Computed values

1. RbNb4O10 (space group No. 14): r²SCAN elongation of the equilibrium crystal shape 1.08, flatness of the Wulff polyhedron 3.85, relative area of the most exposed facet family in the Wulff construction 63 %, area-weighted mean surface energy from the Wulff construction 0.35 J m-2, formation energy ΔEf for a 5 nm crystallite -2.744 eV atom⁻¹, Wulff shape sphericity Ψ 0.67
2. CsTa68S8 (space group No. 65): r²SCAN elongation of the equilibrium crystal shape 1.02, flatness of the Wulff polyhedron 14.49, relative area of the most exposed facet family in the Wulff construction 89 %, area-weighted mean surface energy from the Wulff construction 0.37 J m-2
3. CsTi28B32O8N8 (space group No. 166): r2SCAN+rVV10 elongation of the equilibrium crystal shape 1, flatness of the Wulff polyhedron 8.44, relative area of the most exposed facet family in the Wulff construction 80 %, area-weighted mean surface energy from the Wulff construction 0.76 J m-2, Wulff shape sphericity Ψ 0.47
4. AgCuSb2S4 (space group No. 15): r2SCAN+D4 elongation of the equilibrium crystal shape 1.29, flatness of the Wulff polyhedron 1.04, relative area of the most exposed facet family in the Wulff construction 25 %, area-weighted mean surface energy from the Wulff construction 0.40 J m-2, formation energy ΔEf for a 5 nm crystallite -0.193 eV atom⁻¹, Wulff shape sphericity Ψ 0.92
5. Ba5Bi3O (space group No. 140): r2SCAN+rVV10 elongation of the equilibrium crystal shape 1.07, flatness of the Wulff polyhedron 1, relative area of the most exposed facet family in the Wulff construction 27 %, area-weighted mean surface energy from the Wulff construction 0.58 J m-2, formation energy ΔEf for a 5 nm crystallite -1.412 eV atom⁻¹, Wulff shape sphericity Ψ 0.95
6. BeCdSi2As4 (space group No. 82): r2SCAN+rVV10 elongation of the equilibrium crystal shape 1.15, flatness of the Wulff polyhedron 1, area-weighted mean surface energy from the Wulff construction 0.89 J m-2, formation energy ΔEf for a 5 nm crystallite -0.049 eV atom⁻¹, Wulff shape sphericity Ψ 0.94
7. Sr3Ga2O6 (space group I4/mmm): r2SCAN+rVV10 elongation of the equilibrium crystal shape 1, flatness of the Wulff polyhedron 1.14, relative area of the most exposed facet family in the Wulff construction 35 %, area-weighted mean surface energy from the Wulff construction 1.09 J m-2, formation energy ΔEf for a 5 nm crystallite -2.599 eV atom⁻¹, Wulff shape sphericity Ψ 0.92
8. V12Al3C8 (space group P63/mcm): r²SCAN elongation of the equilibrium crystal shape 1.1, flatness of the Wulff polyhedron 1, relative area of the most exposed facet family in the Wulff construction 42 %, area-weighted mean surface energy from the Wulff construction 2.58 J m-2, formation energy ΔEf for a 5 nm crystallite -0.412 eV atom⁻¹, Wulff shape sphericity Ψ 0.93
9. Sn5Te6 (space group No. 166): r2SCAN+rVV10 elongation of the equilibrium crystal shape 1, flatness of the Wulff polyhedron 2.19, relative area of the most exposed facet family in the Wulff construction 46 %, area-weighted mean surface energy from the Wulff construction 0.29 J m-2, formation energy ΔEf for a 5 nm crystallite -0.183 eV atom⁻¹, Wulff shape sphericity Ψ 0.81
10. HoSc3Se (space group Cmcm): r²SCAN elongation of the equilibrium crystal shape 1.15, flatness of the Wulff polyhedron 1.06, relative area of the most exposed facet family in the Wulff construction 19 %, area-weighted mean surface energy from the Wulff construction 1.02 J m-2, formation energy ΔEf for a 5 nm crystallite -0.488 eV atom⁻¹, Wulff shape sphericity Ψ 0.95
11. MnFe2Ge2 (space group Pmma): r²SCAN elongation of the equilibrium crystal shape 1.02, flatness of the Wulff polyhedron 1.04, area-weighted mean surface energy from the Wulff construction 1.49 J m-2, formation energy ΔEf for a 5 nm crystallite 0.114 eV atom⁻¹, Wulff shape sphericity Ψ 0.96